Calculated properties

## amorphous In-Ga-Zn oxide (In:Ga:Zn = 1:1:2), H atom (neighbours In at 1.80 Å (which has 5 O); nearest O at 2.41 and 2.67 Å) at an O vacancy with one H 4.0 Å away (charge 0; as H on metal; the missing O was bonded to 2 In and 2 Zn; the metals nearest to the vacant site are Ga at 1.8 Å, In at 2.0 Å, Zn at 2.1 Å, Zn at 2.8 Å and Zn at 3.3 Å)
DFT-r2SCAN results
remark: a learned potential made the glass; this form is never the stable one in HSE06
l = 0 component of the spin population in the atom's PAW augmentation sphere: 0.004 electrons

## adsorbed I atom on the Si-terminated CoSi<sub>2</sub>(111) surface precovered with 6.3 CH<sub>2</sub>CHCH<sub>2</sub>/nm², 1.12 nm² cell
rev-vdW-DF2 results
remark: the surface itself rearranges; the layer rearranges into a higher form than its reference, and a lower one may exist; the search may have missed a lower arrangement of the layer
q<sub>ads</sub> (Bader): -0.41 e
work function change upon adsorption, ΔΦ: 0.30 eV
highest adsorbate normal-mode frequency (harmonic approximation): 117 cm⁻¹

## alpha-alumina in R-3c, silicon atom occupying an aluminum lattice site paired with a zinc atom occupying an aluminum lattice site, charge -1, spin 1/2, about C1 symmetry, nucleus: Si with 3 O at 1.68 to 1.74 Å, part of the defect and with the most spin
r2SCAN on HSE06 geometries results
remark: this charge is never the stable one
spin density integrated over the atom's Voronoi cell: 0.514 electrons

## α-cristobalite SiO<sub>2</sub>(101) with 4.9 F atoms per nm², ligand transfer F* + Zn(acac)2 → acac* + ZnF(acac), which hands acac to a top Si atom (originally bonded to 3 O and 1 F), 1.63 nm² cell
RPBE//r2SCAN+rVV10 results
remark: not checked against measurements
pre-reaction adsorption energy, negative for a bound state: 0.53 eV
reaction energy at infinite separation of both reactants and products: 1.42 eV

## ordered Hf<sub>0.5</sub>Zr<sub>0.5</sub>O<sub>2</sub> in Pc, scandium atom occupying a hafnium lattice site paired with an yttrium atom occupying a hafnium lattice site, polar orthorhombic phase, Hf and Zr in alternate (001) planes, charge -1, spin 1/2, about C1 symmetry, nucleus: Y with 7 O at 2.16 to 2.43 Å, part of the defect, 2.43 Å from the atom with the most spin
r2SCAN on HSE06 geometries results
remark: this charge is never the stable one
spin density integrated over the atom's Voronoi cell: 0.004 electrons

## bare (110) surface of rutile TiO<sub>2</sub>, C atom (in CH3O; bonded to 3 H and O) of the adsorbed product of the step MeOH → OMe* + H* (MeOH dissociates at a bond to H), coverage 0.87 per nm²
PBEsol ΔSCF on r2SCAN+rVV10 geometries results
remark: not checked against measurements; the product may have lower forms
C 1s XPS chemical shift from C bound to 3 H and one O in gaseous methanol: -0.64 eV

## F diffusion into the Si-terminated ZrSi<sub>2</sub>(021) surface, axes c < a < b, 1.6 F atoms/nm², from its most stable site on the surface to that up to 2.58 Å deep
BEEF-vdW on rescaled rev-vdW-DF2 geometries results
remark: not checked against measurements
E<sub>a</sub> (overall, without ZPE): 2.92 eV

## gas-phase dissociative electron attachment e⁻ + ScCp2Br → ScCpBr⁻ + Cp
r2SCAN-D4//ωB97X-D3(BJ) results
remark: not checked against measurements; a ground state's spin is unsure
0 K thermochemical limit for the reaction: 3.31 eV

## C dangling bond (three Si back-bonds) near the nitrided SiO<sub>2</sub>/4H-SiC(0001) and (000-1) interfaces, 0.9 Å into the 4H-SiC from interface 2, the C face, (000-1), of 4H-SiC against nitrided SiO2, total charge 0, reaction: C-H + H′2 → C-H′ + HH′
DFT-HSE06 results
remark: one path at one site in one model; this method missed its lab check
activation barrier in the forward direction: 2.54 eV
reverse activation energy: 2.54 eV
reaction energy, ΔE: 0.00 eV

## CH<sub>2</sub>CHCH<sub>2</sub>* dissociation to CH<sub>2</sub>CHCH* and H* on the Al/Ir-terminated IrAl(110) surface at a preadsorbed Al coverage of 3.9 nm⁻², 1.02 nm² cell
r2SCAN+rVV10//rev-vdW-DF2 results
remark: the same calculation in rev-vdW-DF2 missed its lab check on clean surfaces' barriers; the barrier may be too high, as the path starts above the reactants' lowest state
activation energy (E<sub>a</sub>) relative to the adsorbed reactant state: 1.14 eV
reverse E<sub>a</sub> relative to isolated adsorbed products: 1.42 eV
TS energy shift, covered minus clean surface, gas-referenced: -0.27 eV

## reaction MoCp2Cl2* → Mo(cyclo[CCHCHCHCH])CpCl2* + H* on Mo(110) precovered with 9.1 NH per nm², 1.75 nm² cell
r2SCAN+rVV10//rev-vdW-DF2 results
remark: the same calculation in rev-vdW-DF2 missed its lab check on clean surfaces' barriers; the layer rearranges into a higher form than its reference, and a lower one may exist; an adsorbed state may be short-lived; the layer has a lower arrangement that the search missed; the barrier may be too low, as DFT didn't follow the whole path
activation energy (E<sub>a</sub>) relative to the adsorbed reactant state: 0.29 eV

## ruthenium monosilicide in Pm-3m, V impurity, rich limits set by the pure elements or spontaneous vacancies, ignoring other compounds
RPBE on r2SCAN geometries results
remark: the same calculation in r2SCAN missed its lab check; the lone guest isn't fully relaxed; a moment differs between the k-meshes; this route is in doubt
equilibrium activation energy Q for diffusion via Si vacancies in the Ru-rich limit, measured from its lowest-energy site: 3.42 eV
equilibrium activation energy Q for diffusion via Si vacancies in the Si-rich limit, measured from its lowest-energy site: 4.62 eV

## anatase TiO2 with 1 Ga for Ti and 1 Sb for Ti in 16 formula units, lowest arrangement found, stress-free, space group Pm, the ideal anatase cell's axes a ≤ b, single domain at 0 K and fixed strain
r2SCAN+rVV10 with PBEsol's Born charges and ε∞ results
remark: this method missed its lab check
average static permittivity ⟨ε<sub>s</sub>⟩: 41.6
total (electronic + ionic) dielectric constant along a: 50.1
static dielectric constant along b: 50.4
static k value in the c direction: 24.2

## gas-phase dissociative ionization e⁻ + Hf(NMe2)3(OSiH3) → Hf(NMe2)2(OSiH3) + NMe2⁺ (rearranged) + 2 e⁻
PBE0-D3(BJ)//ωB97X-D3(BJ) results
remark: not checked against measurements
0 K thermochemical limit for the reaction: 9.83 eV

## reactant-side complex (gas-phase protolysis, RuCl2(CO)3 + N2H4 → Ru(NH2NH)Cl(CO)3 + HCl), S = 0
r2SCAN-D4//ωB97X-D3(BJ) results
remark: not checked against measurements
relative enthalpy at 298 K (vs. separated reactants): -171.4 kJ mol⁻¹

## amorphous In-Ga-Zn-O (In:Ga:Zn = 2:3:1), metal with a share of the trapped electrons at an O vacancy holding one H (charge -1; with two electrons trapped on metals)
HSE06 on r2SCAN geometries results
remark: such values missed their lab check, which had only other elements; a learned potential made the glass; some sites may ionize in a larger cell; some sites aren't minima in HSE06; some sites include a lasting rearrangement of the glass; most sites are probably less stable than at charge +1
mean magnitude of the ¹¹⁵In quadrupolar coupling constant C_Q over the 3 sites coordinated by 5 O: 237 MHz

## Fe on Ga's site with added H near the interface of amorphous HfO2 on amorphous InGaZnO4, 2.9 Å into the amorphous InGaZnO4 from interface 1
DFT-HSE06 results
remark: one site in one model; this method missed its lab check
isotropic HFCC (57Fe) of the atom with the largest spin population, charge state +2: -18.7 MHz

## layered hexagonal (held flat) ZnO with Na on 4.17% of the cation sites and Y on 4.17% of the cation sites, stress-free, one quasi-random Zn44Na2Y2O48 cell
HSE06 on r2SCAN+rVV10 geometries results
remark: not checked against measurements
relative energy (wurtzite phase = 0): 106.5 meV per formula unit

## two-step thermal ALD recipe for Ru on Ru(0001) (Ru(η4-C4H6)(PhEt) → N<sub>2</sub>O), doses: 10 Pa for 2 s then 100 Pa for 10 s, with 5 s purges, PhEt: ethylbenzene
a mean-field microkinetic model on rev-vdW-DF2 (worse than guessing on published processes) results
remark: this model missed its lab check; the precursor already loosens a ligand as it lands; the model has no sink for the precursor's carbon, so any that stays limits growth; self-limited growth
net areal density of Ru atoms added per cycle at 400 °C: 3.1 atoms/nm²

## CH3NCH2 adsorbed on Al-terminated Ni2Al3(10-11)
r2SCAN+rVV10//rev-vdW-DF2 results
remark: the same calculation in rev-vdW-DF2 missed its lab check
adsorption energy (negative values indicate binding): -2.68 eV
formation energy w.r.t. CH<sub>4</sub>(g) + NH<sub>3</sub>(g) + H<sub>2</sub>(g): 0.81 eV

## β-Si3N4(0001) with 6.0 NH2 and 6.0 NH per nm², Si atom (in C4H13N2Si; bonded to H and 2 N, and to N of the surface) of the adsorbed product of the step N-SiH2(NEt2)* + NH2 → N-SiH(NH2)(NEt2)* + H (earlier: SiH2(NEt2)2 binds at N-H and loses NEt2 as HNEt2), coverage 0.67 per nm²
r2SCAN ΔSCF on r2SCAN+rVV10 geometries results
remark: its lab check passed, but had no case like this; the product may have lower forms
E<sub>B</sub>(Si 2p3/2) (adsorbate-free surface E<sub>vac</sub> = 0, calibrated to one experimental line): 105.11 eV
Si 2p3/2 chemical shift referenced to the substrate's own Si 2p3/2 line: 0.44 eV
initial-state part of BE(Si 2p3/2) − BE(substrate Si 2p3/2): -0.05 eV
final-state term of ΔE<sub>B</sub>(Si 2p3/2) relative to the substrate peak: 0.49 eV

## single tin adatom at the B-type step edge, with its triangular microfacet, on titanium (0001)
DFT-PBEsol results
remark: the same calculation in r2SCAN+rVV10 missed its lab check on barriers; the adatom is metastable, as it's lower once it enters or rearranges the surface; a lower route may have been missed
barrier for adatom descent by rolling over the step edge, from the upper-edge site: 1.074 eV

## hafnon (hafnium silicate), lanthanum atom occupying a hafnium lattice site paired with hydrogen in an interstitial position, charge -1, spin 1/2, about C1 symmetry, nucleus: Hf with 8 O at 2.10 to 2.40 Å, 4.07 Å from the atom with the most spin
PBEsol on HSE06 geometries results
remark: this charge is never the stable one; the isotropic part lacks core polarization
¹⁷⁷Hf Fermi contact hyperfine interaction: 22.6 MHz
dipolar ¹⁷⁷Hf hyperfine coupling constant T (A∥ = a<sub>iso</sub> + 2T): 1.86 MHz

## SiCl<sub>4</sub>* → SiCl<sub>3</sub>* + Cl* on the Si-terminated tetragonal MoSi<sub>2</sub>(112) surface with 2.4 (CH<sub>3</sub>)<sub>3</sub>CN/nm² preadsorbed, 1.65 nm² cell
harmonic transition-state theory on RPBE//rev-vdW-DF2 results
remark: the barrier may be too high, as the path starts above the reactants' lowest state; the surface itself rearranges; the layer rearranges into a higher form than its reference, and a lower one may exist; the barrier may be too low, as DFT didn't follow the whole path; may be too fast, as any rise to the separated fragments isn't counted
log₁₀ of the reaction probability per gas-surface collision at 300 °C, without blocking by the layer: -21.8

## silicon, substitutional sulfur impurity paired with hydrogen in an interstitial position, charge 0, spin 1/2, about C3v symmetry, nucleus: Si with 4 Si at 2.35 to 2.37 Å, 3.81 Å from the atom with the most spin, mean of 6 alike
r2SCAN on HSE06 geometries results
remark: the cell is far too small for this state
spin density integrated over the atom's Voronoi cell: 0.015 electrons

## pre-reactive complex of the gas-phase protonolysis reaction AlH(CH<sub>3</sub>)<sub>2</sub> + (CH<sub>3</sub>)<sub>3</sub>CNH<sub>2</sub> -> AlH((CH<sub>3</sub>)<sub>3</sub>CNH)(CH<sub>3</sub>) + CH<sub>4</sub>, singlet
ωB97X-D3(BJ) results
entropy change from the isolated reactants at 298 K and 1 bar: -176.6 J/(mol K)
Hirshfeld group charge Q of the atoms originating from the first reactant: -0.33 e

## reaction RuCp2* → Ru(cyclo[CCHCHCHCH])(Cp)* + H* on Al-terminated RuAl(100) precovered with 22.3 Ru per nm², 1.61 nm² cell
harmonic transition-state theory on rev-vdW-DF2 results
remark: this method missed its lab check on clean surfaces' barriers; an adsorbate's ring lies on the surface, and has nearly left its metal; it may split as it lands; the program warned about an electronic state; the search may have missed a lower arrangement of the layer; may be too fast, as any rise to the separated fragments isn't counted
log10 k<sub>f</sub>(200 °C) in s⁻¹: 3.6
log10 k<sub>f</sub>(300 °C) in s⁻¹: 5.3
log10 k<sub>f</sub>(400 °C) in s⁻¹: 6.5

## the reaction TaNI4* → TaNI3* + I* on N-terminated ε-TaN(10-11)
harmonic transition-state theory on r2SCAN+rVV10//rev-vdW-DF2 results
remark: the same calculation in rev-vdW-DF2 missed its lab check on barriers
log10 of the reverse rate constant in s⁻¹ at 300 °C, per site at unit coverages: -1.0

## a-Ga-Zn-O (cation ratio Ga:Zn = 1:5), O atom (of those within 4 Å) whose 1s level changes most at an O vacancy (charge +2)
HSE06 on r2SCAN geometries results
remark: such values missed their lab check; a learned potential made the glass; some sites include a lasting rearrangement of the glass
magnitude of the ¹⁷O quadrupole coupling constant C_Q (e²qQ/h), mean of 3 sites bonded to 3 Zn: 3.64 MHz
magnitude of the ¹⁷O quadrupole coupling constant C_Q (e²qQ/h), mean of 7 sites bonded to 4 Zn: 2.14 MHz

## bare (110)-oriented tantalum surface, Cl atom (bonded to 4 Ta of the surface) of reacted MoCl5 (split into Mo (on Ta) and 5 × Cl (on Ta)), coverage 0.81 per nm²
PBEsol ΔSCF on r2SCAN+rVV10 geometries results
remark: its lab check passed, but had no case like this; other products may be lower
Cl 2p3/2 BE (vs. E<sub>F</sub>, one-point calibration to experiment): 199.88 eV

## reaction HfCl<sub>4</sub>(g) + 6 SiH<sub>2</sub>I<sub>2</sub>(g) → HfSi(s) + 3 SiI<sub>4</sub>(g) + 2 SiCl<sub>2</sub>(g) + 6 H<sub>2</sub>(g), per HfCl<sub>4</sub> consumed
optB88-vdW//rev-vdW-DF2 results
remark: this method missed its lab check, putting depositions too far uphill
ZPE-uncorrected reaction energy (electronic energies only): 3.67 eV
Gibbs free energy change at 200 °C for gaseous reactants and products each at 1 bar: 1.65 eV
Gibbs free energy change at 300 °C for gaseous reactants and products each at 1 bar: 1.29 eV
Gibbs free energy change at 400 °C for gaseous reactants and products each at 1 bar: 0.91 eV

## the aqueous cleavage of the Sc-O bond of ScCl2(H2O)-OSc(OH)2(H2O) (a cluster model of Sc2O3) by HCl, 3 further explicit waters, etchant at 1 mol/L, its parts already together, a path on which the metal first binds the new group
ωB97M-V/C-PCM//B3LYP-D4 results
remark: this method missed its lab check; the metal has fewer neighbors than in many solids, so may react far more easily than its film; the metal may hold too few waters; ωB97M-V's barriers on metals are below measured ones; forms with a further bridge, which can be much lower, were left out
ΔG‡ at 25 °C (maximum rise in G from the reactants or any prior minimum): 71.2 kJ mol⁻¹
log10 of the Eyring rate constant per bond (s⁻¹) at 25 °C and 1 M preassociated etchant: 0.3